First-principles data

When an O atom (bonded to 1 In and 2 Ga at 1.86 to 2.35 Å) in non-crystalline In–Ga–Zn oxide with [In]:[Ga]:[Zn] = 2:1:2 (quenched structure 2, no defects) is calculated with LAK on r2SCAN geometries (remark: such values missed their lab check; a learned potential made the glass), the ¹⁷O quadrupole coupling C_Q (eQV_zz/h) is -2.70 MHz.

When lone Ru atom on a substrate-free h-BN monolayer with a four-atom hole left by taking out one B and its three nearest neighbours (adsorption configuration, supercell of 68 atoms excluding the adatom) is calculated with r2SCAN+rVV10, the highest occupied level relative to vacuum on the atom side is -4.52 eV and the E_LUMO − E_vac (atom side) is -2.99 eV.

When AlH2(acac)* on Al–Rh-terminated RhAl(110) (acac: acetylacetonate) is calculated with detailed balance with unit sticking on rev-vdW-DF2 (remark: this method missed its lab check on binding energies), the log10 of the rate constant for desorption in s⁻¹ at 200 °C is -15.6, the log10 of the rate constant for desorption in s⁻¹ at 300 °C is -9.8 and the log10 of the rate constant for desorption in s⁻¹ at 400 °C is -5.8.

We ran HSE06 ΔSCF on r2SCAN+rVV10 geometries on a C atom (in C9H17HfN2O3; bonded to H, O and 2 C; one of 2 alike) of the adsorbed product of the step O-Hf(C5H5)(NMe2)2* + O3 → O-Hf(NMe2)2(C5H5O3)* (earlier: HfCp(NMe2)3 binds at O-H and loses NMe2 as HNMe2) on (101) surface of α-cristobalite SiO2 with a single-silanol density of 4.9 nm⁻² (adsorbate coverage of 0.61 per nm²) (remark: its lab check passed, but had no case like this; the product may have lower forms) and found that its C 1s BE (vs. E_vac of the adsorbate-free surface, one-point calibration to experiment) is 291.70 eV.

When bulk GaAs (F-43m) in which 3.12% of the gallium sites are occupied by beryllium (impurity density 6.9×10²⁰ cm⁻³) (regularly spaced neutral dopants, constrained to the pristine r2SCAN cell, no SO coupling) is calculated with TASK on r2SCAN geometries (remark: not checked against measurements), the energy separation of the L valley from the lowest conduction band minimum in the undoped crystal is 0.337 eV and the doping-induced shift of the L valley relative to the conduction band edge is -0.018 eV.

When the etch step *Ga + *OH + HCl(g) → *Ga-Cl + H2O(g) (HCl turning OH into H2O, with its Cl going to Ga; once the site has reacted with 1 HCl) on clean surface of amorphous InGaZnO4 (A = 1.16 nm² per surface cell) is calculated with r2SCAN+rVV10 (remark: not checked against measurements; one patch of a glass that a learned potential made; other bonds change too), the overall reaction energy at the most favorable site found, separated reactants to separated products is -0.66 eV.

When the gas-phase electron-impact dissociative ionization MoCl2(CO)2 + e⁻ → CO⁺ + MoCl2(CO) + 2e⁻ is calculated with ωB97M-V//ωB97X-D3(BJ) (remark: not checked against measurements; a ground state's spin is unsure), the thermochemical threshold at 0 K is 15.77 eV.

When the surface reaction Al(CH3CH(CH2)CH3)(C5H5)* → Al(CH3CH(CH2)CH3)* + C5H5* on IrAl(110) (Al/Ir termination) is calculated with RPBE//rev-vdW-DF2 (remark: this method puts whole depositions too far uphill), the reaction energy for separately adsorbed reactants and products is -0.10 eV.

We ran r2SCAN-D4//ωB97X-D3(BJ) on the dissociative attachment process e + PH2(SH) → H⁻ + PH(SH) in the gas phase (remark: not checked against measurements) and found that its thermochemical threshold at 0 K is 2.35 eV.

When H2S adsorbed on bare Ge(111), with adatoms and rest atoms (2×2) (not dissociated, surface concentration 0.60E14 cm-2) is calculated with rev-vdW-DF2//r2SCAN+rVV10 (remark: the same calculation in r2SCAN+rVV10 missed its lab check; at best metastable, as a reacted form is lower in r2SCAN+rVV10), the electronic adsorption energy ΔE_ads, exothermic negative is -0.28 eV.

We ran ωB97M-V without VV10//ωB97X-D3(BJ) on gaseous ZrF4(SMe2) (name: (dimethyl sulfide)tetrafluorozirconium) (remark: not checked against measurements) and found that its isotropic static electronic polarizability is 12.3 Å³.

When a vacancy of Si next to interstitial H in 4H-SiC (P63mc) (4H polytype, charge -2, spin 1/2, on the quasi-cubic site of Si, about C1 symmetry, nucleus: Si with 4 C at 1.83 to 1.90 Å, 1.83 Å from the atom with the most spin, the lower in isotropic coupling's size of 2 such) is calculated with DD-PBE0 on HSE06 geometries, the Voronoi atomic spin population ρ is 0.009 electrons.